Computed values

Task: estimate the r2SCAN+rVV10 on rescaled rev-vdW-DF2 geometries result for subsurface interstitial H under the stepped Rh(211) surface (the most weakly bound atom of an adsorbed layer of 9.9 H atoms/nm² (7 per cell), with the others left on the surface, most stable site up to 2.15 Å deep) (remark: the same calculation in rev-vdW-DF2 missed its lab check on pure metals; the slab may have a lower magnetic state).
Answer: energy relative to adsorbed H 0.62 eV